tetragonal GaNbO$_{4}$ (gallium niobium oxide) in P$\bar{4}$2$_{1}$m was studied in r²SCAN, where its decomposition energy (negative if stable) equals 45 meV per atom. Within r²SCAN, ThPaPt2P2 in P-6m2 is found to have a decomposition energy (negative if stable) of -3 meV per atom and a total density of states (TDOS) at E$_{F}$ of 0.74 per eV per atom.